formula & symmetry & system & method & remark & result \\
\hline
B2 CaCd & Pm-3m & - & HSE & doubtful: it includes the strain energy of another functional's geometry & heat of formation -0.3 eV per atom \\
CdFeIr2 & Fm-3m & - & PET-OMat-S (machine-learned potential) & - & lowest optical-branch frequency at the BZ center (negative for an imaginary mode) 124.6 1/cm \\
orthorhombic Na$_{2}$ZnBr$_{4}$ (sodium zinc bromide) & Cmmm, No. 65 & - & PET-OMat-S (machine-learned potential) & without LO-TO splitting & top zone-centre optical mode 193 1/cm \\
CeNI & - & freestanding sheet & r²SCAN & - & mean 2D Young's modulus 116.2 N/m \\
hexagonal Hf$_{2}$S (hafnium sulfide) & P6$_{3}$/mmc, No. 194 & +0.75% shear strain between [0001] and [11-20] & HSE & - & calculated bandgap 0.0 eV \\
Al7P6Sb & Cm & - & PBE0 & - & calculated min. direct gap 1.842 eV \\
monoclinic intermetallic Ti$_{4}$CoAl$_{3}$ & Cm, No. 8 & - & DFT-LDA & doubtful: it includes the strain energy of another functional's geometry & heat of formation -0.3 eV per atom \\
MgHf3N4 & I4/mmm & +2.25% uniaxial strain along [001] & mBEEF & - & V/N 11 Å³/atom \\
orthorhombic C$_{4}$H$_{4}$I$_{2}$ZnN$_{2}$ & Imma, No. 74 & - & rVV10 & - & unit-cell parameter a 7.321 Å; lattice parameter b 8.135 Å; c 13.11 Å; calculated density 3.398 g/cm^3; mean distance to the closest neighbouring atom 1.490 Å; shortest bond length from C to its first coordination sphere 1.088 Å \\
triclinic C$_{10}$H$_{18}$Br$_{2}$N$_{4}$S$_{2}$Sn & P$\bar{1}$, No. 2 & at 2 GPa & r2SCAN+D3(BJ) & - & lowest optical-branch frequency at the BZ center (negative for an imaginary mode) 48.93 1/cm \\
La1 O1 Se2 Te1 & P4/nmm, no. 129 & - & r²SCAN & - & calculated bandgap 0.0 eV \\
trigonal Ba$_{3}$SrGe$_{2}$O$_{6}$ & P$\bar{3}$m1, No. 164 & -2% biaxial strain in the (10-10) plane & rMS-RPBEl & - & hole effective mass (harmonic mean over directions) 1.143 mₑ \\
Co2Pt & P-3m1 & +2% biaxial strain in the (0001) plane & r2SCAN-L & - & magnetic moment 1.3 Bohr magnetons per atom \\
orthorhombic Sn$_{4}$N (tin nitride) & Cmce, No. 64 & - & r²SCAN & - & calculated density 7.130 g/cm^3; mean distance to the closest neighbouring atom 2.441 Å; unit-cell parameter a 6.945 Å; lattice parameter b 12.67 Å; c 5.174 Å; mean distance between the Sn site and its first-shell neighbors 2.435 Å \\
rhombohedral Ga$_{3}$Al$_{2}$P$_{4}$Sb & R3m, No. 160 & -2.25% biaxial strain in the (11-20) plane, other dimensions held & r²SCAN & - & mean distance to the closest neighbouring atom 2.345 Å; shortest bond length from Ga to its first coordination sphere 2.310 Å; longest Ga–X distance (X = first-shell neighbor) 2.585 Å \\
hexagonal Ni$_{7}$Si (nickel silicide) & P$\bar{6}$m2, No. 187 & - & PET-OMat-S (machine-learned potential) & - & V/N 11 Å³/atom \\
rhombohedral MgGa$_{2}$HfO$_{6}$ (magnesium gallium hafnium oxide) & R3, No. 146 & +3% uniaxial strain along [0001], other dimensions held & DFT-LDA & - & calculated min. direct gap 3.260 eV \\
cubic intermetallic VReFe$_{4}$ & F$\bar{4}$3m, No. 216 & +1% biaxial strain in the (001) plane & GGA-PBEsol & - & V/N 11 Å³/atom \\
C16H14IN3Se2 & P1 & - & r2SCAN+D3(BJ) & doubtful & electron effective mass m* 3.64 mₑ \\
orthorhombic MoGeO$_{4}$ & Pmmm, No. 47 & - & PBEsol+DMFT & - & long-time d-shell moment in the paramagnet (maximum over sites) 1.020 μ_B; maximum instantaneous local moment of a d shell 1.905 μ_B; mass enhancement m*/m 2.017 \\
monoclinic NiSi (nickel silicide) & C2/m, No. 12 & on the lattice of NiGe & r²SCAN & - & D(E) averaged from about 0.2 eV below to about 0.2 eV above E$_{F}$ 0.370 states/eV per atom \\
half-Heusler YNiSb & - & +1.6% biaxial strain in the (001) plane & GGA-PBEsol & doubtful & average in-plane stress (tensile positive) 3.496 GPa \\
C3BrN & P21/m & at 2 GPa & PBEsol+D3(BJ) & - & calculated min. direct gap 3.377 eV \\
cubic ZrCu$_{3}$S$_{4}$ (zirconium copper sulfide) & P$\bar{4}$3m, No. 215 & -1% biaxial strain in the (001) plane & r²SCAN & - & calculated density 4.060 g/cm^3; mean distance to the closest neighbouring atom 2.391 Å; shortest bond length from Cu to its first coordination sphere 2.390 Å; longest Cu–X distance (X = first-shell neighbor) 2.392 Å; out-of-plane strain ε$_{⊥}$ for the (001) orientation 0.328 % \\